DFT results

When VMoS3Se (space group P3m1) (lattice fixed to that of NbMoS3Se) is calculated with LDA, the net magnetization is 0.1 μB per atom.